compound & symmetry & system & measured & method & result \\
\hline
monoclinic Cs2SiSe4 & #12 & - & - & HSE06 & calculated band gap 2.9 eV \\
tetradymite-type Bi2TeSe2 & - & - & density 7.94 g/cm³ (skippenite, calculated from X-ray cell) & r²SCAN+D4 & density 7.48 g/cm³; energy above competing phases 41 meV/atom \\
ZrGeTe & P4/nmm & - & - & PBEsol & resistivity at 300 K of a square wire 8 nm wide 62.9 μΩ cm \\
tetragonal LaIrAs & #109 & - & - & PBEsol & formation energy -1.0 eV/atom \\
defect chalcopyrite HgGa2Te4 & I-4 & - & - & r²SCAN & electronic permittivity by r2SCAN 9.88 \\
tetragonal Ti2NbBi & #131 & - & - & r²SCAN+rVV10 & shear modulus 34 GPa; Young's modulus 93 GPa \\
tetragonal ordered Mg0.6Hg0.4Se & #119 & - & - & r²SCAN & mean electron effective mass 0.17 m_e \\
tetragonal MgZn2P2 & #137 & - & - & r²SCAN+rVV10 & volume 19 Å³/atom \\
orthorhombic KCu2TaSe4 & #40 & - & - & r²SCAN+rVV10 & lowest optical vibration at Γ 34 cm⁻¹; highest vibration at Γ, with the longitudinal shift 297 cm⁻¹; polar coupling factor 1/ε∞ − 1/ε0 0.0797 \\
(011) monoclinic Sr2P2Se6 surface & #14 & - & - & r²SCAN+rVV10 & surface energy 0.4 J/m2 \\
Ti3TcRh2 & P-3m1 & - & - & r²SCAN & density 8.46 g/cm³; energy above competing phases 7 meV/atom; cohesive energy 6.00 eV/atom; states at Fermi level 0.70 per eV per atom \\
CaBi2O6 & P-31m & - & - & PBEsol, with HSE06's band energies & weighted electron mobility, the mobility times the density-of-states mass to the power 3/2 28 cm²/(V s); electron mobility along c 87 cm²/(V s) \\
D019 Fe3Sn & #194 & - & - & r²SCAN & density 8.39 g/cm³; energy above competing phases 68 meV/atom; cohesive energy 4.23 eV/atom; states at Fermi level 0.55 per eV per atom \\
rhombohedral ordered ZnTe0.25S0.75 & #160 & - & - & r²SCAN & mean electron effective mass 0.18 m_e \\
tetragonal SrThV2O8 & #119 & - & - & HSE06 & lattice thermal conductivity along a at 300 K by the Boltzmann equation in HSE06 5.58 W/(m K); lattice thermal conductivity along b at 300 K by the Boltzmann equation in HSE06 5.58 W/(m K); lattice thermal conductivity along c at 300 K by the Boltzmann equation in HSE06 7.31 W/(m K); free path beyond which half of the heat is carried at 300 K by the Boltzmann equation in HSE06 36.0 nm; mean lattice thermal conductivity with one isotope of each element at 300 K by the Boltzmann equation in HSE06 6.16 W/(m K); share of the heat-carrying phonons' scattering that is by four-phonon collisions at 300 K by the Boltzmann equation in HSE06 6.3 % \\
V3SCl7 & P3m1 & - & - & r²SCAN+rVV10 & density 3.07 g/cm³; energy above competing phases 16 meV/atom; cohesive energy 4.07 eV/atom \\
monoclinic Ca2Pd2In & #15 & - & - & r²SCAN & volume 23 Å³/atom \\
tetragonal Hf3Si & #86 & - & - & r²SCAN, from the optical spectrum & plasma energy of the free electrons 1.74 eV \\
BaMg2Sn2 & P4/nmm & - & - & Meep, on r²SCAN & wire-grid extinction ratio at 193 nm 5.5 dB; wire-grid transmittance at 193 nm 25 % \\
MgPd8 & I4/mmm & (211) surface & - & r²SCAN & surface energy 1.7 J/m2 \\
rhombohedral calcium zirconium borate (CaZr(BO3)2) & #148 & - & - & rev-vdW-DF2 & net magnetic moment 0.0 μB/atom \\
(201) melilite-type Er2Be2SiO7 surface & - & - & - & r²SCAN & surface energy 1.5 J/m2 \\
tetragonal Fe4CoGe & #123 & double counting: fixed, bands: r2scan, kelvin: 600 & - & r²SCAN+DMFT at 600 K with a fixed double counting, paramagnetic, with an assumed rate for phonons & paramagnet's resistivity at 600 K by DMFT 124 μΩ cm; paramagnet's Seebeck coefficient at 600 K by DMFT 5 μV/K \\
Na2WO4 & Fd-3m & - & - & r²SCANh & calculated least direct gap 6.67 eV; density 5.22 g/cm³; energy above competing phases -78 meV/atom \\